First-principles data

When a nanosheet of As1 P1 Si2 (strained +4% along both in-plane axes) is calculated with PBE, the mean distance to the nearest neighbour is 2.346 Å, the height between the outermost atoms is 4.608 Å, the shortest distance from P to its first shell of neighbours is 2.296 Å and the longest distance from P to its first shell of neighbours is 2.355 Å.
When Se1 Te1 Zn2 (P3m1, no. 156) (shear strain of +1.5% between the [1-100] and [0001] directions) is calculated with PBEsol, the energy relative to the unstrained cell is 0.367 meV/atom and the shear stress is 0.311 GPa.